Task: estimate the DFT (r2SCAN) result for Cs3BiF6 [Fm-3m].
Answer: computed band gap 5.0 eV